VCl3 [R-3c] by r2SCAN meta-GGA => heat of formation -1.55 eV atom⁻¹ [measured: VCl3 (R-3): formation enthalpy = -138 kcal/mol (298 K)]
tetragonal Nb1 Si2 W1 [P4mm, #99] by MS-B86bl => heat of formation -0.29 eV atom⁻¹
Cd4Hg2S3Se3 [Cm] by SCAN (remark: doubtful: it includes the strain energy of another functional's geometry) => heat of formation -0.53 eV atom⁻¹
rhombohedral Mg1 S2 Se2 Zn3 [R3m, #160] by AM05 => heat of formation -0.84 eV atom⁻¹
rhombohedral Cd3 S2 Se1 [R3m, #160] by PET-OMat-S (machine-learned potential) => heat of formation -0.63 eV atom⁻¹
tetragonal Mo2 Rh1 Ta3 [P4/mmm, #123] by HSE06 hybrid DFT (remark: doubtful: it includes the strain energy of another functional's geometry) => heat of formation -0.39 eV atom⁻¹
monoclinic Mg1 N2 Si1 [Cm, #8] by HSE06 hybrid DFT (remark: doubtful: it includes the strain energy of another functional's geometry) => heat of formation -1.10 eV atom⁻¹
cubic In1 Pt4 Y1 [F-43m, #216] by HSE06 hybrid DFT => heat of formation -0.95 eV atom⁻¹
Hg3MgSe2Te2 [R3m] by BLYP (remark: doubtful: it includes the strain energy of another functional's geometry) => heat of formation -0.31 eV atom⁻¹
Sr2BiH2 [I4/mmm] by AM05 (remark: doubtful: it includes the strain energy of another functional's geometry) => heat of formation -0.66 eV atom⁻¹
monoclinic In1 K2 O4 Sc1 [P2/m, #10] by MACE-MPA-0+D3(BJ) (machine-learned potential) => heat of formation -2.39 eV atom⁻¹
tetragonal Au1 Ba1 In2 Si1 [I4mm, #107] by MS-PBEl => heat of formation -0.48 eV atom⁻¹
monoclinic Cd3 S2 Se2 Zn1 [Cm, #8] by HSE06 hybrid DFT => heat of formation -0.79 eV atom⁻¹
cubic Nb1 O12 Rb4 Ta3 [Im-3m, #229] by vdW-DF2 => heat of formation -2.93 eV atom⁻¹
rhombohedral Pb4 S4 Se1 Sn1 [R-3m, #166] by BLYP+SOC (remark: doubtful: it includes the strain energy of another functional's geometry) => heat of formation -0.44 eV atom⁻¹
orthorhombic In1 Mg2 Ru1 [Imm2, #44] by r2SCAN meta-GGA => heat of formation -0.12 eV atom⁻¹
trigonal La4 O9 Sc2 [P3m1, #156] by DFT (PBEsol) => heat of formation -3.39 eV atom⁻¹
rhombohedral Li2 Mg1 N2 Zn1 [R3m, #160] by r2SCAN meta-GGA => heat of formation -0.59 eV atom⁻¹
BaSrPdZn [R3m] by DFT (PBEsol) => heat of formation -0.42 eV atom⁻¹
rhombohedral Ca1 Cd2 S4 Zn1 [R3m, #160] by DFT (PBEsol) => heat of formation -0.95 eV atom⁻¹
cubic Co1 Fe1 Ga1 Ti1 [F-43m, #216] by r2SCAN meta-GGA => heat of formation -0.38 eV atom⁻¹
tetragonal Ge2 Pb1 Sn3 [I-4m2, #119] by DFT-LDA (remark: doubtful: it includes the strain energy of another functional's geometry) => heat of formation 0.11 eV atom⁻¹
tetragonal Ge1 Sn4 Te5 [I4, #79] by DFT-LDA (remark: doubtful: it includes the strain energy of another functional's geometry) => heat of formation -0.23 eV atom⁻¹
trigonal Be1 Pb1 S4 Zn2 [P3m1, #156] by DFT-LDA => heat of formation -0.74 eV atom⁻¹